Calculated properties

r²SCAN+U gives monoclinic MnTiV₄O₁₂ (C2) a volume of 13.8 Å³/atom. DFT (r2SCAN) predicts that hexagonal Sc₂CrAl₃ (P6₃/mmc) has a volume of 17.9 Å³/atom. DFT (r2SCAN) gives tetragonal CrIr₅P (P4/mmm) a volume of 14.0 Å³/atom. DFT (r2SCAN) predicts that monoclinic Ti₃Ga₂Al (C2/c) has a volume of 15.8 Å³/atom.